DFT results

MoCa₂SeO₈ (P2/c), superlattice period 2 + 2 by GGA-PBEsol => mean atomic volume 12.6 Å³/atom
CdZnCr₂Hf₄ (Pmmm), superlattice period 1 + 1 by HSE => density of states within about 0.4 eV of the Fermi energy 0.599 states/eV per atom